DFT results

Compound; Space group; Case; Functional; Remark; Result
wurtzite GaN; P63mc; P on N's site next to a vacancy of N, charge +3, atom: N with 4 Ga at 1.88 to 2.03 Å, 3.2 Å from the defect; PBEsol ΔSCF on r2SCAN geometries; such values missed their lab check; change in nitrogen 1s binding energy from its perfect-crystal value 1.26 eV
scandium-doped wurtzite GaN (25% of cation sites); -; (0001)-oriented film at -3% biaxial strain, single Ga36Sc12N48 special quasirandom structure; PBEsol; not checked against measurements; "ε_⊥(0) relative to c at fixed strain 10.50; low-frequency dielectric constant for E ∥ c, clamped cell 11.97"
bilayer PtS2 stacked AbC AcB with one layer rotated in plane by 180°; -; stacking listed bottom to top, anions in uppercase, under an out-of-plane electric field D/ε0, positive pointing up, fixed atomic positions, step = top minus bottom vacuum potential, excluding the drop of the applied field itself; LDA; not checked against measurements; "step in electrostatic potential at an applied E-field of -2 V nm⁻¹ -1674.2 mV; step in electrostatic potential at an applied E-field of -1 V nm⁻¹ -767.0 mV; step in electrostatic potential at an applied E-field of -0.4 V nm⁻¹ -222.8 mV; step in electrostatic potential at an applied E-field of 0 V nm⁻¹ 139.9 mV; step in electrostatic potential at an applied E-field of 0.4 V nm⁻¹ 502.6 mV; step in electrostatic potential at an applied E-field of 1 V nm⁻¹ 1046.6 mV"
the gas-phase reaction Se(OH)2 → Se(OH) + OH; -; -; a collision-limit estimate on PBE0-D3(BJ); not checked against measurements; "upper limit of log10 k∞ (k∞ in s⁻¹) at 200 °C -13.1; upper limit of log10 k∞ (k∞ in s⁻¹) at 300 °C -7.7; upper limit of log10 k∞ (k∞ in s⁻¹) at 400 °C -3.9"